DFT results

When GeCu2O4 [C2/c, monoclinic] (ε_biax = -1.5% in the (110) plane) is calculated with PBEsol+DMFT, the maximum PM-phase persistent d-shell moment is 0.858 μ_B and the largest instantaneous d-shell moment m_inst is 0.940 μ_B.